Task: estimate the DD-PBE0 on HSE06 geometries result for an In_Sn-H_i pair in cassiterite (tin dioxide) (charge +1, spin 1/2, about C1 symmetry, nucleus: In with 6 O at 2.06 to 2.31 Å, part of the defect, 2.3 Å from the atom with the most spin) (remark: the isotropic part lacks core polarization).
Answer: isotropic part of the ¹¹⁵In hyperfine interaction -46.3 MHz and b(¹¹⁵In) (A∥ = a + 2b) -1.75 MHz

Q: What does PBEsol on HSE06 geometries give for a P_In-Si_In pair in cubic indium phosphide (space group F-43m, no. 216) (charge +2, spin 1/2, about Cs symmetry, nucleus: In with 4 P at 2.54 to 2.62 Å, 2.62 Å from the atom with the most spin, mean of 2 alike) (remark: the isotropic part lacks core polarization)?
A: The isotropic part of the ¹¹⁵In hyperfine interaction is -30.4 MHz and the b(¹¹⁵In) (A∥ = a + 2b) is 1.41 MHz.

Q: What does DD-PBE0 on HSE06 geometries give for Zn on In's site next to Zr on In's site in bixbyite In2O3 (space group Ia-3) (charge +1, spin 1/2, on the In site with 6 O at a mean 2.19 Å and the In site with 6 O at a mean 2.19 Å, about C1 symmetry, nucleus: In with 6 O at 2.15 to 2.19 Å, 2.17 Å from the atom with the most spin) (remark: the isotropic part lacks core polarization)?
A: The isotropic part of the ¹¹⁵In hyperfine interaction is -113 MHz and the b(¹¹⁵In) (A∥ = a + 2b) is -3.20 MHz.

Q: What does r2SCAN on HSE06 geometries give for an In_Hf-Cu_i pair in monoclinic hafnium oxide (charge +1, spin 1/2, about C1 symmetry, nucleus: In with 7 O at 2.11 to 2.38 Å and 1 Cu at 2.51 Å, part of the defect, 2.51 Å from the atom with the most spin) (remark: the isotropic part lacks core polarization)?
A: The isotropic part of the ¹¹⁵In hyperfine interaction is -26.0 MHz and the b(¹¹⁵In) (A∥ = a + 2b) is -0.69 MHz.

Q: What does HSE06 hybrid DFT give for a Ca_Ga-In_Ga pair in monoclinic gallium oxide (charge +1, spin 1, on the Ga site with 6 O at a mean 2.00 Å and the Ga site with 6 O at a mean 2.00 Å, about C1 symmetry, nucleus: In with 6 O at 2.07 to 2.22 Å, part of the defect, 3.76 Å from the atom with the most spin) (remark: the isotropic part lacks core polarization)?
A: The isotropic part of the ¹¹⁵In hyperfine interaction is -1.64 MHz and the b(¹¹⁵In) (A∥ = a + 2b) is 0.22 MHz.